Calculated properties

OsW [#187]
functional: r2SCAN
calculated band gap: 0.0 eV
observed: OsW (phase not stated): band gap 0 eV (a metal, no gap)

Ir2SnPbO6 [#176]
functional: HSE06
calculated least direct gap: 2.71 eV
density: 8.86 g/cm³
energy above competing phases: 83 meV/atom

Hf18MgLi5N24 (10-12) [#164]
functional: PBEsol
surface energy: 1.5 J/m²

Ga2InNi3 [#191]
functional: r2SCAN
bulk modulus: 134 GPa

AlMgKP2 [#10]
functional: HSE06
calculated band gap: 2.1 eV

WSeS [#187]
functional: HSE06+D3
energy of formation: -0.7 eV per atom

Ca2Hg11Pb5 [P-6m2]
functional: a learned potential, harmonic, on a structure that the potential relaxed and DFT didn't
lowest optical phonon at Γ (negative if imaginary) by a learned potential: -23 cm⁻¹
highest phonon at Γ without the LO shift by a learned potential: 163 cm⁻¹
lowest phonon among the waves that double the cell (negative if imaginary) by a learned potential: -23 cm⁻¹
most imaginary phonon (negative, or 0 if there is none) by a learned potential: -23 cm⁻¹
top of the phonon spectrum by a learned potential: 167 cm⁻¹

AlSi8As [#31]
functional: HSE06
complexity factor of the electrons in HSE06: 5.9
electron mass in HSE06, in the lightest direction: 0.29 mₑ
electron mass in HSE06, in the heaviest direction: 0.37 mₑ
least vertical distance from the electrons' band to the next, near its edge, in HSE06: 0.00 eV
assured complexity factor of the electrons in HSE06: 2.7
assured density-of-states mass of the electrons in HSE06: 0.59 mₑ

GeSiP2H2 [#8]
functional: r2SCAN
shear modulus: 14 GPa
Young's modulus: 34 GPa

CdRhBa2 [#11]
functional: r2SCAN, from the optical spectrum
plasma energy of the free electrons: 2.73 eV

Nb3TiO6 [#148]
functional: r2SCAN
energy of formation: -2.8 eV per atom

Sc10O6Se9 [P-1], temperature: 300
functional: r2SCAN+rVV10
lattice thermal conductivity in its best direction at 300 K by the Boltzmann equation in r2SCAN: 3.00 W/(m K)
mean lattice thermal conductivity with one isotope of each element at 300 K by the Boltzmann equation in r2SCAN: 2.83 W/(m K)
share of the heat-carrying phonons' scattering that is by four-phonon collisions at 300 K by the Boltzmann equation in r2SCAN: 5.8 %
free path beyond which half of the heat is carried at 300 K by the Boltzmann equation in r2SCAN: 48.8 nm
lattice thermal conductivity along a at 300 K by the Boltzmann equation in r2SCAN: 2.92 W/(m K)
lattice thermal conductivity along b at 300 K by the Boltzmann equation in r2SCAN: 2.88 W/(m K)

Cd4SbP3 [P21]
functional: r2SCAN+rVV10
energy of formation: -0.1 eV per atom

HfCa6O8 (210) [#225]
functional: r2SCAN
surface energy: 1.3 J/m²

CH2B3N3 (010) [#25]
functional: r2SCAN+rVV10
surface energy: 0.2 J/m²

CoMnSi4 [#64]
functional: r2SCAN
energy of formation: -0.3 eV per atom

Ga3PtIr [#30]
functional: r2SCAN
energy of formation: -0.6 eV per atom

In2TlKTeSe3 [#127]
functional: r2SCAN+rVV10
calculated band gap: 1.3 eV

chalcopyrite GaCuTe2, carriers: holes
functional: a thermal average over PBEsol's bands (fitted to HSE06's, with spin-orbit coupling)
holes' conductivity mass on HSE06's bands: 0.401 mₑ

AcAs [#225], start: r²SCAN
functional: GW (G₀W₀@r2SCAN)
calculated band gap: 0.5 eV

Au3Cs2 (001) [#71]
functional: r2SCAN+rVV10
work function: 1.6 eV

Mg23Sr6Li [#225]
functional: r2SCAN
shear modulus: 19 GPa
Young's modulus: 47 GPa

V2Be2ZnO8 [#147]
functional: r2SCAN
density: 3.63 g/cm³
energy above competing phases: 15 meV/atom
cohesive energy: 5.68 eV/atom

GeAs2Te2 [#166]
functional: r2SCAN+rVV10
energy of formation: 0.1 eV per atom

Ga2SrN2 [#166]
functional: HSE06
complexity factor of the holes in HSE06: 2.0
hole mass in HSE06, in the lightest direction: 0.14 mₑ
hole mass in HSE06, in the heaviest direction: 1.18 mₑ
least vertical distance from the holes' band to the next, near its edge, in HSE06: 1.31 eV
assured complexity factor of the holes in HSE06: 2.0
assured density-of-states mass of the holes in HSE06: 0.55 mₑ

IrRe [#51]
functional: r2SCAN
root-mean-square Fermi velocity: 6.60 10⁵ m/s
plasma frequency along a: 6.43 eV
plasma frequency along b: 6.73 eV
plasma frequency along c: 4.58 eV

Nb4BiNaO4F16 [#5]
functional: r2SCANh
static permittivity: 16

Na5Mn2AlF12 [P21/c]
functional: r2SCAN+U, with HSE06's ε∞
static permittivity: 9

AuLa5Te4 [#87]
functional: r2SCAN
energy of formation: -1.6 eV per atom

corundum-type In2O3
functional: HSE06
calculated band gap: 2.7 eV
observed: optical gap 3.7 eV (corundum (α))

AuLaO2 [#166]
functional: r2SCANh
energy of formation: -2.4 eV per atom

CoTlO3 [#62]
functional: r2SCAN+U
volume: 10 Å³ per atom